Formula	Symmetry	System	Theory	Remark	Result	experiment
Rb2TlPO4	Imm2	-	GW (G0W0 from r²SCAN)	-	computed band gap 5.80 eV	-
CsKH2Br4	I422	-	DFT-PBEsol	-	electron effective mass 0.35 electron masses	-
InAl2P3	I-4m2	-1% biaxial strain in the (001) plane	DFT-HSE06	-	computed band gap 2.17 eV	-
Rh2CdZn3	Cmmm	-	DFT-r2SCAN	-	density of states within about 0.2 eV of the Fermi level 0.306 states/eV per atom	-
Zr2VMn	R-3m	on the lattice of Zr2VW	v2-sregTM	-	density of states within about 0.4 eV of the Fermi level 1.119 states/eV per atom; largest spin moment on one atom 2.054 μB	-
NbPt	P4/mmm	on the lattice of NbRh	DFT-HSE06	-	computed band gap 0.00 eV	unstrained NbPt (phase not stated): band gap 0 eV (a metal, no gap)
Mg3Cd2HgS6	P3m1	-	DFT-PBEsol	-	elastic constant C13 43.91 GPa; elastic constant C33 87.45 GPa; elastic constant C44 15.25 GPa; Poisson's ratio (Hill average) 0.370; longitudinal speed of sound in a polycrystal 4.513 km/s; transverse speed of sound in a polycrystal 2.053 km/s	-
Ti3Ru3GeSi2	P-62m	-	DFT-PBEsol	-	volume 14.3 Å³ per atom	-
LaSc3	P-6m2	-	SevenNet-l3i5 (machine-learned potential)	-	shear modulus (Hill average) 14.22 GPa; Young's modulus (Hill average) 37.99 GPa; elastic constant C11 53.82 GPa; elastic constant C12 26.61 GPa; elastic constant C13 28.22 GPa; elastic constant C33 79.38 GPa	-
Ge2Si	P-3m1	+1.5% biaxial strain in the (0001) plane	r²SCANh	-	computed smallest direct gap 0.936 eV	-
NaAg2YCl6	R-3	-	DFT (LDA)	-	volume 23.6 Å³ per atom	-
BaLaCu2Zn2	P-3m1	-	BLYP	-	formation energy -0.33 eV per atom	-
chalcopyrite ZnSiAs2	I-42d	at 1.5 GPa	DD-RSH-CAM	-	computed smallest direct gap 1.751 eV	ZnSiAs2 (I-42d) at ambient pressure: smallest direct gap 2.13 eV (300 K, A transition, electroreflectance)
MoPd6Zn	P4/mmm	-	MACE-MPA-0 (machine-learned potential)	-	volume 15.2 Å³ per atom	-
Ba2CrNbO6	Fm-3m	-	HISS	not the ground state	magnetic moment 0.30 μB per atom	-
HgMg3Se3Te	P3m1	+1.2% biaxial strain in the (11-20) plane	PET-OMat-S+D3(BJ) (machine-learned potential)	-	volume 28.4 Å³ per atom	-